At the RPBE-D3//r2SCAN+rVV10 level, AlEt3 adsorbed on fluorinated β-Ga2O3(010), with 2.9 terminal F and 8.7 bridging F per nm² (coverage 0.73 per nm², reacted: split into AlC2H5 (on F) and 2 × C2H5 (on Ga), 2 Al-C bonds opened) (remark: not checked against measurements; counts from the monomer, though the vapour can be largely dimers; the surface is metastable, as it has a lower form; other products may be lower) shows a reactive adsorption energy E$_{ads}$ vs. gas-phase adsorbate (more negative = stronger binding) of -3.39 eV. At the r2SCAN+rVV10 level, the HCOOH adsorption complex on clean Ti(0001) (coverage 0.84 per nm², reacted: split into CHO2 (on Ti) and H (on Ti), 1 O-H bond opened) (remark: this method missed its lab check; the slab's magnetism is unchecked; the slab's magnetism is probably much exaggerated; other products may be lower) shows a reactive adsorption energy E$_{ads}$ vs. gas-phase adsorbate (more negative = stronger binding) of -5.68 eV. At the rev-vdW-DF2//r2SCAN+rVV10 level, SiH3(NMe2) adsorbed on bare monoclinic ZrO2(001) (coverage 0.93 per nm², reacted: split into SiC2H8N (on O and Zr) and H (on Zr), 1 Si-H bond opened) (remark: not checked against measurements; the surface is metastable, as it has a lower form; other products may be lower) shows a reactive adsorption energy E$_{ads}$ vs. gas-phase adsorbate (more negative = stronger binding) of -2.35 eV. At the rev-vdW-DF2 level, trisilylamine adsorbed on clean Cu(100) (coverage 0.99 per nm², reacted: split into Si3NH8 (on Cu) and H (on Cu), 1 Si-H bond opened) (remark: the same calculation in r2SCAN+rVV10 missed its lab check; other products may be lower) shows a reactive adsorption energy E$_{ads}$ vs. gas-phase adsorbate (more negative = stronger binding) of -1.28 eV. At the r2SCAN+rVV10 level, adsorbed SiH$_2$Cl$_2$ on bare amorphous Al$_2$O$_3$ (coverage 0.90 per nm², reacted: split into SiH2Cl (on O) and Cl (on Al), 1 Si-Cl bond opened) (remark: not checked against measurements; one small patch, and a learned potential made the glass; other products may be lower) shows a reactive adsorption energy E$_{ads}$ vs. gas-phase adsorbate (more negative = stronger binding) of -2.54 eV. According to vdW-DF2, O$_3$ on clean ZrN(100) (coverage 0.73 per nm², reacted: split into 3 × O (on Zr), 2 O-O bonds opened) (remark: the same calculation in r2SCAN+rVV10 missed its lab check; other products may be lower) has a reactive adsorption energy E$_{ads}$ vs. gas-phase adsorbate (more negative = stronger binding) of -13.90 eV. According to rev-vdW-DF2, In(CH3)3 adsorbed on the clean RuO$_2$(110) surface (coverage 0.85 per nm², reacted: split into InC2H6 (on O) and CH3 (on O), 1 In-C bond opened) (remark: the same calculation in r2SCAN+rVV10 missed its lab check; other products may be lower) has a reactive adsorption energy E$_{ads}$ vs. gas-phase adsorbate (more negative = stronger binding) of -2.95 eV. At the RPBE-D3//r2SCAN+rVV10 level, MoF$_6$ on clean AlN(10$\bar{1}$0) (coverage 1.08 per nm², reacted: split into MoF4 (on Al and N) and 2 × F (on Al), 2 Mo-F bonds opened) (remark: not checked against measurements; other products may be lower) shows a reactive adsorption energy E$_{ads}$ vs. gas-phase adsorbate (more negative = stronger binding) of -6.76 eV. According to r2SCAN+rVV10, SiH2(NEt2)2 adsorbed on bare β-Si3N4(0001) (coverage 0.67 per nm², reacted: split into SiC8H21N2 (on N and Si) and H (on Si), 1 Si-H bond opened) (remark: not checked against measurements; the surface is metastable, as it has a lower form; other products may be lower) has a reactive adsorption energy E$_{ads}$ vs. gas-phase adsorbate (more negative = stronger binding) of -5.37 eV. At the HSE06-D3//r2SCAN+rVV10 level, AlEt3 adsorbed on Si0.5Ge0.5(100)-(2×1), with one Cl on each dimer atom (coverage 0.82 per nm², reacted: split into AlC4H10Cl (with Cl from the surface, unbound) and C2H5 (on Si), 1 Al-C bond opened) (remark: not checked against measurements; one random arrangement of the alloy; counts from the monomer, though the vapour can be largely dimers; other products may be lower) shows a reactive adsorption energy E$_{ads}$ vs. gas-phase adsorbate (more negative = stronger binding) of -1.86 eV. According to rev-vdW-DF2//r2SCAN+rVV10, Hf(NMe2)4 adsorbed on fluorinated rutile SnO2(110), with 4.7 terminal F and 4.7 bridging F per nm² (coverage 0.78 per nm², reacted: its Hf on 2 F, rearranged, and in the adsorbate 1 N-N bond formed) (remark: not checked against measurements; electrons probably enter the slab's conduction band, so it's sensitive to the cell and method; depends on the slab's thickness; other products may be lower) has a reactive adsorption energy E$_{ads}$ vs. gas-phase adsorbate (more negative = stronger binding) of -3.85 eV. According to RPBE-D3//r2SCAN+rVV10, Ta(NMe2)5 adsorbed on hydroxylated wurtzite ZnO(10-10), with 3.0 terminal OH, 3.0 bridging OH and 3.0 H2O per nm² (coverage 0.75 per nm², reacted: TaC10H31N5 (with H from the surface, on O)) (remark: not checked against measurements; other products may be lower) has a reactive adsorption energy E$_{ads}$ vs. gas-phase adsorbate (more negative = stronger binding) of -1.90 eV.